Simulation summary

* Al5AsSb4 (Imm2, #44): PBEsol (remark: without LO-TO splitting) highest phonon wavenumber at q = 0 (without LO–TO splitting) 337 1/cm
* LaAg2SnGe (I4mm, #107): PBEsol (remark: without LO-TO splitting) highest phonon wavenumber at q = 0 (without LO–TO splitting) 226 1/cm
* Cu3SbTe4 (I-42m, #121): PET-OMat-S (machine-learned potential) (remark: without LO-TO splitting) highest phonon wavenumber at q = 0 (without LO–TO splitting) 172 1/cm
* Ag2Cu7Al3 (Imm2, #44): EAM (force field) (remark: without LO-TO splitting) highest phonon wavenumber at q = 0 (without LO–TO splitting) 280 1/cm